[HSE06 on r2SCAN+rVV10 geometries] free-standing wz-AlN(0001) (bulk space group P6_3mc, thickness of 6 cation layers), OH⁻/H⁺ adsorbed on the positive/negative polar surface, 3 of each per 2×2 supercell of area 33 Å² (remark: this method missed its lab check; sensitive to the arrangement of H; the k-mesh can miss a band edge): IP (bulk VBM, P⁺ surface) = 6.33 eV, IE from the bulk valence band edge (P⁻ face) = 4.73 eV
[r2SCAN+rVV10] free-standing (100) slab of monoclinic (P21/c) ZrO₂ with 8 cation layers, clean surface (remark: not checked against measurements; the k-mesh can miss a band edge): two-surface average ionization energy (IE) = 7.53 eV, electron affinity referenced to the mean vacuum level of the two surfaces = 3.59 eV, calculated bandgap energy (counting any surface states) = 3.9 eV
[r2SCAN+rVV10] vacuum-separated Hf₀.₅Zr₀.₅O₂ (201) slab containing 3 cation planes and constructed from the antipolar orthorhombic structure (space group Pbca), bare slab with cations ordered in alternating Hf and Zr planes, Miller indices for a 10.0 × 5.2 × 5.1 Å cell (remark: not checked against measurements; the film left that phase as it relaxed, and what it became depends on the search; the k-mesh can miss a band edge): E_vac − E_VBM at the surface with the higher E_vac = 6.89 eV, ionization potential (IP) at the face with the lower vacuum level = 6.85 eV, E_vac − E_CBM at the surface with the higher vacuum level = 2.63 eV, electron affinity relative to the lower of the film's two vacuum levels = 2.59 eV, calculated bandgap energy (counting any surface states) = 4.3 eV
[r2SCAN+rVV10] free-standing (111) slab of polar orthorhombic (Pca21) HfO₂ with 5 cation layers, c is the polar axis, 3 O exchanged for 2 N, 1× per 45 Å² on each surface (remark: not checked against measurements; the k-mesh can miss a band edge): ionisation energy of the positively polarised face = 5.67 eV, ionisation energy at the polarisation's negative face = 6.43 eV, E_ea (positively polarised face) = 2.32 eV, electron affinity (EA) on the face with negative polarisation charge = 3.08 eV, calculated bandgap energy (counting any surface states) = 3.4 eV
[r2SCAN+rVV10] a free-standing (0001) film of 2 cation layers cut from wurtzite (P63mc) GaN, 2×2 cell, with 3 × (OH⁻ added on the positive face and H⁺ added on the negative face) per 35 Å² cell (remark: the same calculation in HSE06 missed its lab check; sensitive to the arrangement of H; the k-mesh can miss a band edge): IP (bulk VBM, P⁺ surface) = 6.81 eV, IE from the bulk valence band edge (P⁻ face) = 4.48 eV
[r2SCAN+rVV10] substrate-free HfO₂ film 6 cation layers thick, cut parallel to the (101) plane of the tetragonal P42/nmc crystal, hkl for a 3.6 × 3.6 × 5.2 Å cell, bare, 2 × (Hf → La) and 1 V_O per 45 Å² cell, dopants mid-slab (remark: not checked against measurements; includes the doped film's leaving its phase; the k-mesh can miss a band edge): E_vac − E_VBM at the surface with the higher E_vac = 6.91 eV, ionization potential (IP) at the face with the lower vacuum level = 6.43 eV, E_vac − E_CBM at the surface with the higher vacuum level = 2.61 eV, electron affinity relative to the lower of the film's two vacuum levels = 2.13 eV, calculated bandgap energy (counting any surface states) = 4.3 eV
[one-shot HSE06 on r2SCAN+rVV10 orbitals and geometries] free-standing (100) slab of polar orthorhombic (Pca21) ZrO₂ with 6 cation layers, polar axis c, 1×2 cell, bare, doped with 1 Ti for Zr per 51 Å² cell, dopants in the middle layers (remark: not checked against measurements; includes the doped film's leaving its phase; the k-mesh can miss a band edge): E_vac − E_VBM at the surface with the higher E_vac = 8.32 eV, ionization potential (IP) at the face with the lower vacuum level = 8.26 eV, E_vac − E_CBM at the surface with the higher vacuum level = 3.16 eV, electron affinity relative to the lower of the film's two vacuum levels = 3.10 eV, calculated bandgap energy (counting any surface states) = 5.2 eV
[HSE06 on r2SCAN+rVV10 geometries] a free-standing (100) film of 6 cation layers cut from brookite (Pbca) TiO2, indexed on a 9.2 × 5.4 × 5.1 Å cell, with 1 × (O replaced by 2 Cl) on each face per 28 Å² cell (remark: not checked against measurements; the k-mesh can miss a band edge): two-surface average ionization energy (IE) = 8.59 eV, electron affinity referenced to the mean vacuum level of the two surfaces = 5.46 eV, calculated bandgap energy (counting any surface states) = 3.1 eV
[r2SCAN+rVV10] freestanding rutile-type SnO₂ (P42/mnm) nanosheet with (101) faces and a thickness of 5 cation layers, clean surface (remark: the same calculation in HSE06 missed its lab check; the k-mesh can miss a band edge): IE from the bulk valence band edge (two-face mean) = 7.80 eV
[r2SCAN+rVV10] free-standing fluorite (Fm-3m) CeO₂(100) slab with 7 cation layers, clean surface (remark: the same calculation in HSE06 missed its lab check; the k-mesh can miss a band edge): IE from the bulk valence band edge (two-face mean) = 7.57 eV
[r2SCAN+rVV10] free-standing (100) slab of polar orthorhombic (Pca21) ZrO₂ with 6 cation layers, gadolinium substituted for zirconium in the second cation layer, 2 Gd and 1 oxygen vacancy per 51 Å² (1×2) cell, bare surfaces, polar axis along c (remark: not checked against measurements; the doped film is only metastable; the k-mesh can miss a band edge; 4f levels left out): ionization energy of the surface near the dopants = 7.18 eV, IP (far surface) = 7.58 eV, electron affinity χ on the dopant side = 3.39 eV, electron affinity (EA) at the face farther from the dopants = 3.79 eV, calculated bandgap energy (counting any surface states) = 3.8 eV
[r2SCAN+rVV10] free-standing wz-ZnO(11-20) (bulk space group P6_3mc, thickness of 11 cation layers), clean surface (remark: the same calculation in HSE06 missed its lab check; the k-mesh can miss a band edge): IE from the bulk valence band edge (two-face mean) = 6.26 eV